crystal & symmetry & case & theory & remark & result \\
\hline
the reaction CH* → C* + H* on Mo(321) & - & - & harmonic transition-state theory on optB88-vdW//rev-vdW-DF2 & the same calculation in rev-vdW-DF2 missed its lab check on barriers & log10 of the rate constant of the forward reaction in s⁻¹ at 200 °C 5.6; log10 of the rate constant of the forward reaction in s⁻¹ at 300 °C 6.9; log10 of the rate constant of the forward reaction in s⁻¹ at 400 °C 7.9; base-10 logarithm of the per-site reverse rate constant in s⁻¹ at 300 °C and unit coverages 4.8 \\
gas-phase dissociation AlH3(SMe2)⁻ (in loosely held pieces) → AlH2(SMe2)⁻ + H & - & - & ωB97M-V//ωB97X-D3(BJ) & not checked against measurements & energy of dissociation at 0 K 3.45 eV \\
(110) silicon with a SiO2 overlayer & - & Si dangling bond (backed by three Si, a centre of the Pb family) near the interface, 0.9 Å into the Si from interface 1, total charge 0, reaction: Si• + NH3 → Si-NH2 + H & HISS & one path at one site in one model; the released atom ends up bonded, not free; an end point may not be fully relaxed; the path dips below its start; not checked against measurements & energy difference between final and initial states, E_f − Ei 0.21 eV \\
clean TiSi2(001) with the C54 structure & - & reaction [C4H9S]* + HfCl4 → Cl* + [C4H9S]HfCl3 at a full inhibitor layer of butanethiol (bound by BuSH → C4H9S* + H*; 5.1 per nm²), less one molecule per cell,, 1.57 nm² cell, gas at 10 Pa & transition-state theory on optB88-vdW//r2SCAN+rVV10 & not checked against measurements; from a constrained structure, not a true saddle; the products lie above the transition state; the separated products may be too high; the slab has a lower form; the top may be a constrained point on the way into the layer; with estimated vibrations & log10 of net reaction events per site per second at 150 °C, disregarding competing reactions -12.5; log10 of net reaction events per site per second at 250 °C, disregarding competing reactions -8.9; log10 of net reaction events per site per second at 350 °C, disregarding competing reactions -6.4 \\
gaseous NFBr & - & name: bromofluoronitrogen & ωB97X-D3(BJ) & - & zero-point vibrational energy 0.128 eV \\
perovskite SrTiO3 & - & (110) film at +1% biaxial strain, space group Cc & r2SCAN+rVV10 & not checked against measurements; its symmetry isn't settled & average Sr bond length 2.752 Å; minimum bond length around Sr 2.639 Å; effective coordination number of Sr 11.6; maximum displacement of strontium atoms from their ideal sites 0.08 Å; average Ti bond length 1.952 Å; minimum bond length around Ti 1.879 Å \\
polar Pca2₁ phase of Hf0.75Zr0.25O2 with 3.12 cat.% Ba and compensating vacancies on 1.56% of O sites & - & stress-free, one quasi-random Hf23Zr8BaO63 cell, single domain, axis 1 the long one and 3 along the polarization as counted from fluorite & r2SCAN+rVV10 & not checked against measurements & piezoelectric stress constant e33 -1.49 C m⁻²; piezoelectric stress constant e31 -1.58 C m⁻²; piezoelectric stress constant e32 -1.72 C m⁻²; piezoelectric stress constant e15 -0.25 C m⁻²; piezoelectric stress constant e24 0.57 C m⁻² \\
vacant O site in amorphous In–Zn oxide (In:Zn = 1:5) & - & 150-atom sample no. 5 & HSE06 + transition-state theory with r2SCAN prefactors & a learned potential made the glass; not checked against measurements; the highest saddle's energy is only estimated & log₁₀ D_eff (cm² s⁻¹) at 100 °C, accounting for trapping in charge state 0, with the Fermi level at the conduction-band minimum -18.7; log₁₀ D_eff (cm² s⁻¹) at 200 °C, accounting for trapping in charge state 0, with the Fermi level at the conduction-band minimum -14.8; log₁₀ D_eff (cm² s⁻¹) at 300 °C, accounting for trapping in charge state 0, with the Fermi level at the conduction-band minimum -12.3; log₁₀ D_eff (cm² s⁻¹) at 400 °C, accounting for trapping in charge state 0, with the Fermi level at the conduction-band minimum -10.6 \\
a-InGaO (In:Ga = 3:1) & - & In atom (bonded to 5 O; 3.72 Å from the defect) at an O vacancy holding two H (charge +2; as one H on metal and a hydroxyl; the missing O was bonded to 3 In; nearest metals In at 1.8 Å, In at 2.2 Å, In at 2.3 Å, In at 3.7 Å and In at 3.7 Å) & DFT-r2SCAN & such values missed their lab check, which had only other elements; a learned potential made the glass & C_Q(¹¹⁵In) 128 MHz; quadrupolar asymmetry parameter ηQ 0.46 \\
dissociation of SiH3N(C(CH3)(NCH3))(CH3)* into Me-amd* and SiH3* on Ni/Si-terminated NiSi(111) & - & Me-amd: N,N'-dimethylacetamidinate & harmonic transition-state theory on optB88-vdW//rev-vdW-DF2 & the same calculation in rev-vdW-DF2 missed its lab check on barriers; it probably has a faster way to split & log10 of the rate constant of the forward reaction in s⁻¹ at 200 °C 6.6; log10 of the rate constant of the forward reaction in s⁻¹ at 300 °C 7.7; log10 of the rate constant of the forward reaction in s⁻¹ at 400 °C 8.6; base-10 logarithm of the per-site reverse rate constant in s⁻¹ at 300 °C and unit coverages 1.0; reactive sticking coefficient at 300 °C (log10) 0.0 \\
bare Ru(0001) & - & reaction Ru(chd)(CO)3 → Ru(chd)(CO)2* + CO* (Ru(chd)(CO)3 = tricarbonyl(1,3-cyclohexadiene)ruthenium) at a full inhibitor layer of butanal (bound by butanal → C4H7O* + ½ H2; 3.8 per nm²), 1.57 nm² cell, gas at 10 Pa & transition-state theory on optB88-vdW//r2SCAN+rVV10 & not checked against measurements; a product has no bond to the surface, and might desorb; an unconfirmed saddle; with estimated vibrations & log10 of net reaction events per site per second at 150 °C, disregarding competing reactions -8.6; log10 of net reaction events per site per second at 250 °C, disregarding competing reactions -7.8; log10 of net reaction events per site per second at 350 °C, disregarding competing reactions -8.4 \\
amorphous In-Ga-Zn oxide (In:Ga:Zn = 1:3:6) & - & hydroxyl's O at interstitial H (charge +1) & LAK ΔSCF on r2SCAN geometries & a learned potential made the glass; some sites aren't minima in HSE06; some sites include a lasting rearrangement of the glass & 1σ spread of the O 1s core-level binding-energy shift over 15 sites 0.42 eV \\
polar o-ZrO2 co-doped on the cation sublattice with La (3.12%) and Ta (3.12%) & - & stress-free, one quasi-random Zr30LaTaO64 cell, uniform polarization reversal through the tetragonal structure & DFT-PBEsol & not checked against measurements & barrier height for polarization switching 36.4 meV per formula unit; energy difference between the reversed and initial states at fixed dopant positions -3.7 meV per formula unit; Ps = ΔP/2 along the c axis 53.2 μC/cm² \\
amorphous In-Ga-Zn oxide (In:Ga:Zn = 1:1:4) & - & O atom (neighbours Zn at 1.90 Å (which has 4 O), Zn at 1.99 Å (4 O), In at 2.16 Å (6 O); 3.13 Å from the defect) at interstitial H (charge -1; as H on metal; nearest metals Zn at 1.7 Å, In at 1.9 Å, Zn at 2.5 Å, In at 2.9 Å and Zn at 3.2 Å) & DFT-r2SCAN & not checked against measurements; a learned potential made the glass; usually not the lowest form at this charge; without the cell's charged background, about 0.2 eV higher per unit of positive charge; with the core hole its sign may differ & initial-state O 1s binding energy relative to the average for oxygen in the defect-free film -0.83 eV; change in the atom's initial-state O 1s binding energy on introducing the defect -0.60 eV \\
wurtzite GaN & P63mc & Ti on Ga's site, net spin 0 μB at charge +1 and 1 μB at charge 0 & DD-r2SCAN + one-dimensional multiphonon theory with HSE06 coupling & other routes probably dominate; depends on where the coupling is taken; such values missed their lab check badly, and real capture can be far faster & σn (direct multiphonon, 300 K, q = +1) 2.1e-17 cm² \\
ZrO2:(Ta,N) in the polar Pca2₁ phase, 3.12% cation-site Ta and 1.56% anion-site N & - & stress-free, one quasi-random Zr31TaO63N cell, single domain, axis 1 the long one and 3 along the polarization as counted from fluorite & DFT-PBEsol & not checked against measurements & d33 -2.2 pm/V; d31 -2.7 pm/V; d32 -3.1 pm/V; d15 -3.5 pm/V; d24 9.8 pm/V; effective piezoelectric coefficient d33,f of a clamped film along c -4.10 pm/V \\
silicon & - & substitutional selenium impurity (Se_Si), charge +1, spin 1/2, about Td symmetry, nucleus: Si with 4 Si at 2.35 to 2.36 Å, 3.71 Å from the atom with the most spin, mean of 12 alike & r2SCAN on HSE06 geometries & the isotropic part lacks core polarization & ²⁹Si isotropic hyperfine coupling constant -9.16 MHz; anisotropic HF interaction constant b for ²⁹Si (defined by A∥ = a + 2b) -0.56 MHz \\
the 180° domain wall on (010) in polar orthorhombic (Pca21) Hf0.5Zr0.5O2 & - & with the tetragonal pattern kept and the polar layers shifted by half a cell, cations ordered in planes that alternate along c, at +2% biaxial strain across the polar axis & DFT-r2SCAN & not checked against measurements & domain-wall energy 222.1 mJ/m²; wall-migration barrier for the entire wall advancing one step, each O staying in its own cation tetrahedron 13.6 mJ/m²; polarisation change across the wall, with oxygen remaining in its cation tetrahedron 86.3 μC/cm² \\
a shorted capacitor of wurtzite Al0.67Sc0.33N (0001) between Ti-ended TiN(111) electrodes & - & 8 cation planes thick, ordered alloy with zigzag chains of the rarer cation, rock-salt TiN strained to fit the film, abrupt single-domain model, with 1 N added for each outermost cation at its top interface, polarized toward the top interface & PBEsol with a finer k-mesh on r2SCAN+rVV10 geometries & not checked against measurements; the electrode is strained by up to 5.6%; includes any change in the interface's reconstruction & energy of the N-enriched interface relative to the stoichiometric one (N2 reservoir at 0 K, no corrections) -2.46 eV per N added \\
HfO2 (amorphous, bare surface) & - & reaction MoOCl4 → MoOCl3* + Cl*, 1.19 nm² cell, gas at 10 Pa & transition-state theory on HSE06-D3(BJ)//r2SCAN+rVV10 & r2SCAN+rVV10 missed its lab check on sticking probabilities; an upper limit; no saddle was found; one patch of a glass that a learned potential made; other bonds change too; the adsorbed molecule has a nearly broken bond & log10 of net reaction events per site per second at 150 °C, disregarding competing reactions 4.2; log10 of net reaction events per site per second at 250 °C, disregarding competing reactions 4.2; log10 of net reaction events per site per second at 350 °C, disregarding competing reactions 4.1; log10 of net reaction events per site per second at 450 °C, disregarding competing reactions 4.1 \\
β-Si3N4(0001) terminated by 6.0 NH2 and 6.0 NH per nm², after substitution of 0.7 NH2 per nm² by F & - & 1.50 nm² cell & r2SCAN+rVV10 & - & average Bader charge on added F atoms coordinated to 1 Si -0.89 e; d(F-Si), mean for added F bonded to 1 Si 1.607 Å \\
gas-phase reaction Ti(nPr)(NMe2)3 → TiH(NMe2)3 + propene & - & - & transition-state theory on ωB97M-V//PBE0-D3(BJ) & not checked against measurements & log10 of the first-order rate coefficient at the high-pressure limit, in s⁻¹, at 200 °C -3.3; log10 of the first-order rate coefficient at the high-pressure limit, in s⁻¹, at 300 °C -0.5; log10 of the first-order rate coefficient at the high-pressure limit, in s⁻¹, at 400 °C 1.5 \\
monoclinic zirconia & P21/c & O vacancy, threefold O site, charge +2, no free-carrier scattering, 1e20 defects/cm³, averaged over directions & r2SCAN + T-matrix and Boltzmann transport & this method missed its lab check on dopants that give free carriers; the defect's scattering is probably a little low; the host's anharmonic force constants fit less well than usual; a lower structure may have been missed; this charge state may not be the stable one & relative decrease in lattice thermal conductivity κL at 300 K 16 %; 300 K thermal resistivity rise due to defects 18 m K/kW \\
elementary step *AlH(N(CH3)3) → *AlH + *N(CH3)3 on the (111) surface of iridium & - & - & rev-vdW-DF2 & this method puts whole depositions too far uphill; a bond is so stretched that an adsorbate may be little more than its pieces & reaction energy E_rxn, non-interacting separate adsorbates 0.46 eV \\
reaction of adsorbed MoI4 with adsorbed H to form adsorbed MoI3 and adsorbed HI on the Si-terminated (110) facet of Mo5Si3 & - & - & harmonic transition-state theory on RPBE//rev-vdW-DF2 & only an estimate, as no saddle converged & log10 of the forward rate constant in site⁻¹ s⁻¹ at 200 °C and unit coverages -4.3; log10 of the forward rate constant in site⁻¹ s⁻¹ at 300 °C and unit coverages -1.3; log10 of the forward rate constant in site⁻¹ s⁻¹ at 400 °C and unit coverages 0.8; base-10 logarithm of the per-site reverse rate constant in s⁻¹ at 300 °C and unit coverages -2.8 \\
gas-phase reaction Ge(OH) → Ge + OH & - & - & a collision-limit estimate on ωB97M(2)//PBE0-D3(BJ) & not checked against measurements & upper bound on log10(k∞/s⁻¹) at 200 °C -30.0; upper bound on log10(k∞/s⁻¹) at 300 °C -22.1; upper bound on log10(k∞/s⁻¹) at 400 °C -16.5 \\
amorphous HfO2 on amorphous InGaZnO4 & - & mean line of the regular In atoms inside the amorphous InGaZnO4 in a stack & PBEsol on HSE06 geometries & one small model of the interface & site-to-site standard deviation of the initial-state In 3d binding energy shift 0.13 eV \\
a-Al2O3 with a surface OH coverage of 7.2 per nm² & - & reaction C5H9O2* + H* → tBuCOOH at a full inhibitor layer of pivalic acid (bound by tBuCOOH + OH* → C5H9O2* + H2O; 3.6 per nm²), 1.11 nm² cell & transition-state theory on HSE06-D3(BJ)//r2SCAN+rVV10 & r2SCAN+rVV10 missed its lab check on layers' densities and losses; one patch of a glass that a learned potential made; the slab has a lower form & Ea(forward, 250 °C) in the Arrhenius rate law 0.92 eV; 250 °C rate constant in the forward direction, as log10(k/s⁻¹) 4.6; log10(k_rev/s⁻¹) at 250 °C 9.5; −kB d ln k_des/d(1/T) of the gaseous product at 250 °C 0.97 eV; 250 °C desorption rate constant of the gaseous product, as log10(k/s⁻¹) 8.9 \\
SiPh(OMe)3 adsorbed on amorphous SiO2 with 4.1 OH per nm² & - & coverage 0.69 per nm², intact & RPBE-D3//r2SCAN+rVV10 & the same calculation in r2SCAN+rVV10 missed its lab check; one small patch, and a learned potential made the glass; the surface is metastable, as it has a lower form & E_slab+ads − E_slab − E_ads,free -1.37 eV \\
gaseous MoMeF2⁻ & - & anion of: difluoro(methyl)molybdenum & ωB97M-V//ωB97X-D3(BJ) & - & ground-state spin multiplicity (2S + 1) 5 \\
one Co atom on suspended single-layer 1H-WSe2 with a vacancy cluster of one W plus its six nearest-neighbour Se atoms & - & where it lands, in a periodic sheet of 74 atoms & HSE06+rVV10 on r2SCAN+rVV10 geometries & - & E_HOMO − E_vac (atom side) -5.46 eV; absolute LUMO level on the vacuum scale, atom side -5.04 eV \\
clean tungsten (110) surface & - & reaction [S]* + SiH2I2 → I* + [S]SiH2I* at a full inhibitor layer of butanethiol (bound by BuSH → C4H9* + S* + ½ H2; 2.7 per nm²), 1.48 nm² cell, gas at 10 Pa & transition-state theory on optB88-vdW//r2SCAN+rVV10 & not checked against measurements; with estimated vibrations & log k (base 10, k in s⁻¹) for the surface reaction from the adsorbed state at 400 °C 8.4 \\